Calculated properties

Compound, Symmetry, System, observed, Theory, IP [eV]
CaZrO₃(010) surface, Cmcm, d_slab = 5.2 Å, -, r2SCAN meta-GGA, 3.34
Y₄AlCl₅(010) surface, C2/m, d_slab = 7.5 Å, -, r2SCAN+D3(BJ)-ATM, 2.87
ScAgP2Se6, P-31c, "sheet, 2 layers", -, r2SCAN+D3(BJ)-ATM, 5.91
GaSe₂, P-1, "two-dimensional structure, 1-layer", -, rVV10, 4.86
ordered Rb₂S₀.₅Se₀.₅(101) surface, P4/mmm, d_slab = 4.5 Å, -, r2SCAN+D3(BJ), 2.98
ordered Cd₀.₅Hg₀.₅S, -, "(100)-oriented slab, around 10 Å thick, {110} surface in the parent cubic setting", -, HSE06 hybrid DFT, 6.27
Cd2ZnSe3, P3m1, "(11-20) surface, 10.5 Å film", -, PBEsol+D3, 5.67
AgCl(11-20) surface, R3m, d_slab = 10.4 Å, AgCl (Fm-3m): ionisation energy = 7.55 eV (UPS), HSE12, 7.61